Computed values

Crystal; Space group; Theory; Remark; Enthalpy of mixing ΔH_mix from the P21/m end members SbSI and SbSeI [meV/atom]
monoclinic Sb4SeS3I4; Pm, monoclinic; PBEsol0; doubtful: it includes the strain energy of another functional's geometry; 1.104
monoclinic Sb4Se3SI4; Pm, monoclinic; DFT (PBEsol); doubtful: the cell and its end members may not have kept one structure; 1.035